First-principles data

clean (-111) surface of monoclinic HfO2, one impact of a neutral 25 eV He atom, incidence along the surface normal, impact parameter 0.80 Å with respect to O at 1.2 Å depth and 1.59 Å with respect to Hf at 1.2 Å depth, surface temperature 0 K, depth counted downward from the top host atom
functional: r2SCAN molecular dynamics
remark: the total energy wasn't well conserved; one trajectory, not a mean
kinetic energy of the slab (at 13.1 fs): 3.21 eV
kinetic energy of the slab (at 15.2 fs): 2.65 eV
kinetic energy of the slab (at 26 fs): 4.00 eV
kinetic energy of the slab (at 41.7 fs): 4.58 eV
kinetic energy of the slab (at 85.3 fs): 7.90 eV
kinetic energy of the slab (at 179.6 fs): 9.20 eV

hydroxylated α-Al2O3(0001), with 15.3 bridging OH per nm², one impact of a neutral 25 eV Ar atom, incident along the normal, aimed at a point 0.1 Å from the highest Al atom, on a line that passes 1.63 Å from H 0.8 Å above the top and 1.67 Å from H 0.8 Å above the top, slab at 0 K, depths below the host's highest atom, negative above it
functional: r2SCAN molecular dynamics
remark: the total energy wasn't well conserved; one trajectory, not a mean
kinetic energy of the slab (at 1.2 fs): 0.00 eV
kinetic energy of the slab (at 7.1 fs): 0.00 eV
kinetic energy of the slab (at 13 fs): 0.02 eV
kinetic energy of the slab (at 19 fs): 0.42 eV
kinetic energy of the slab (at 27 fs): 4.44 eV
kinetic energy of the slab (at 30 fs): 7.44 eV

reconstructed β-Si3N4(0001) without any termination, one impact of a neutral 25 eV Ar atom, perpendicular incidence, impact site 0.1 Å from the centre of the largest hollow among the top atoms, path missing N (1.7 Å below the top) by 0.24 Å and Si (1.9 Å below the top) by 1.54 Å, slab temperature 0 K, depth origin at the host's highest atom, increasing downward
functional: r2SCAN molecular dynamics
remark: one trajectory, not a mean
kinetic energy of the slab (at 70.8 fs): 4.71 eV
kinetic energy of the slab (at 98.5 fs): 6.58 eV
kinetic energy of the slab (at 135 fs): 7.14 eV
kinetic energy of the slab (at 151.8 fs): 6.40 eV
kinetic energy of the slab (at 167.9 fs): 4.90 eV
kinetic energy of the slab (at 201.4 fs): 5.84 eV